At the r²SCAN level, tetragonal Cs2IrClBr5 (I4mm) shows a near-Fermi-level density of states (DOS, window half-width ≈ 0.2 eV) of 0.673 states/eV per atom, a spin polarisation in the vicinity of the Fermi level of -92.24 % and a largest on-site spin moment of 0.565 μ_B.
At the HSE06 level, cubic hafnium titanium carbide HfTi3C4 (Pm-3m) shows a near-Fermi-level density of states (DOS, window half-width ≈ 0.2 eV) of 0.066 states/eV per atom.
According to r²SCAN, trigonal zirconium nitride Zr6N (P-31m) has a near-Fermi-level density of states (DOS, window half-width ≈ 0.2 eV) of 0.781 states/eV per atom.
According to vdW-DF2, monoclinic Zr3TiP2Te4 (Pm) has a near-Fermi-level density of states (DOS, window half-width ≈ 0.2 eV) of 0.455 states/eV per atom.